DFT results

compound & symmetry & system & method & remark & magnetic moment [μB/atom] \\
\hline
goethite (HFeO$_{2}$) & Pnma & +3% biaxial strain in the (010) plane, other dimensions held & PBEsol+U & - & 0.00 \\
NiPS$_{3}$ & C2/m & +2.4% uniaxial strain along [010] & DFT-LDA & not the ground state & 0.00 \\
LaTiFe$_{4}$Si$_{4}$ & C2/m & - & GGA-PBE & doubtful & 0.05 \\
CdCoO$_{2}$ & P$\bar{4}$m2 & - & RPBE & not the ground state & 0.76 \\
LiMnF$_{5}$ & C2/c & - & r²SCAN & - & 0.43 \\
MnFe$_{2}$Pd$_{3}$ & P4/mmm & - & GGA-PBEsol & - & 1.84 \\
CuFePt$_{2}$F$_{12}$ & P$\bar{1}$ & - & AM05 & - & 0.31 \\
MnFeCo2Pt2Ni2 & P4/mmm & +1.2% biaxial strain in the (001) plane & GGA-PBE & - & 1.39 \\